Calculated properties

compound & space group & functional & E_form [eV per atom] \\
\hline
Cs3O & P63/mcm & rev-vdW-DF2 & -0.89 \\